According to DFT (r2SCAN), the recoil ejection of Br from the surface of (100) silicon substrate, originally bare with buckled dimers in a p(2×2) pattern, that has taken up 3.4 × 10¹⁴ HBr/cm² (kick along the outward normal to the Br atom, which has 1 Br-Si bond to the surface and is outermost, 1.18 nm² cell at 0 K) (remark: this method missed its lab check on differences between elements' cohesive energies) has a frozen-atom removal energy (to take neutral Br far away with every atom frozen) of 3.65 eV.